Computed values

Q: What does r2SCAN give for the (112) surface of ThMn2B2C (space group I4/mmm)?
A: The surface energy γ is 1.6 J/m^2.

Task: estimate the r2SCAN result for the (001) surface of Cu2In2Se3S (space group C2).
Answer: surface energy γ 0.5 J/m^2

Task: estimate the r2SCAN result for a (211)-oriented surface of cubic Sc4Ge3 (scandium germanide) (space group I-43d, #220).
Answer: surface energy γ 1.5 J/m^2

Task: estimate the r2SCAN result for the (11-21) surface of SrGe4O9 (space group P321).
Answer: surface energy γ 0.9 J/m^2

Q: What does r2SCAN give for a (01-18)-oriented surface of rhombohedral Pb5Hf4ZrO15 (lead hafnium zirconium oxide) (space group R3m, #160)?
A: The surface energy γ is 1.1 J/m^2.

Task: estimate the r²SCAN+rVV10 result for the (012) surface of AcCuAs2 (space group P21/m).
Answer: surface energy γ 1.0 J/m^2

Task: estimate the r2SCAN result for a (103)-oriented surface of orthorhombic Hf3C2 (hafnium carbide) (space group Fddd, #70).
Answer: surface energy γ 2.1 J/m^2

Task: estimate the r2SCAN result for a triclinic K3Ba(CN2)(OCN)3(1-12) slab (space group P1, #1).
Answer: surface energy γ 0.3 J/m^2

Task: estimate the r2SCAN result for a rhombohedral intermetallic LaMg2Ni9(11-20) slab (space group R-3m, #166).
Answer: surface energy γ 1.8 J/m^2

Task: estimate the r²SCAN+U result for a (101)-oriented surface of tetragonal CuBe5O6 (copper beryllium oxide) (space group P4_2/mmc, #131) (remark: may be polar).
Answer: surface energy γ 1.6 J/m^2

Q: What does r2SCAN give for a (100)-oriented surface of orthorhombic Ti3Ru6AlSi2 (titanium ruthenium aluminum silicide) (space group Immm, #71)?
A: The surface energy γ is 2.6 J/m^2.

Task: estimate the r²SCAN+rVV10 result for an orthorhombic Gd3NTe3(100) slab (space group Pnma, #62).
Answer: surface energy γ 0.3 J/m^2

Q: What does r2SCAN give for a (20-1)-oriented surface of monoclinic Hf3ZrO (hafnium zirconium oxide) (space group Cm, #8)?
A: The surface energy γ is 2.1 J/m^2.

Q: What does r2SCAN give for the (010) surface of V2Si4O13 (space group P1) (remark: may be polar)?
A: The surface energy γ is 1.2 J/m^2.

Q: What does r2SCAN give for the (111) surface of Li3LaAs2 (space group Pmn21)?
A: The surface energy γ is 0.7 J/m^2.

Task: estimate the r2SCAN result for an orthorhombic titanium disilicide(151) slab (space group Cmmm, #65).
Answer: surface energy γ 1.3 J/m^2

Task: estimate the r2SCAN result for an orthorhombic LaThB4C2(122) slab (space group Pbam, #55).
Answer: surface energy γ 1.4 J/m^2

Q: What does r2SCAN give for the (02-21) surface of Ta2MnAl3 (space group R-3m)?
A: The surface energy γ is 2.2 J/m^2.

Q: What does r2SCAN give for the (11-20) surface of MgCu3 (space group R-3m)?
A: The surface energy γ is 1.4 J/m^2.

Task: estimate the r²SCAN+U result for the (10-17) surface of Ca4Fe14O25 (space group R32) (remark: may be polar).
Answer: surface energy γ 1.0 J/m^2

Q: What does r2SCAN give for a (10-10)-oriented surface of rhombohedral Cu6Ge (copper germanide) (space group R-3m, #166)?
A: The surface energy γ is 1.4 J/m^2.

Q: What does r2SCAN give for a triclinic Sr16Bi7PdPtSc7O48(-111) slab (space group P-1, #2) (remark: may be polar)?
A: The surface energy γ is 1.3 J/m^2.

Task: estimate the r2SCAN result for a (01-14)-oriented surface of rhombohedral V5B12 (vanadium boride) (space group R-3m, #166).
Answer: surface energy γ 3.2 J/m^2

Q: What does r2SCAN give for a hexagonal intermetallic BaPt2Sn(0001) slab (space group P6_3/mmc, #194)?
A: The surface energy γ is 0.8 J/m^2.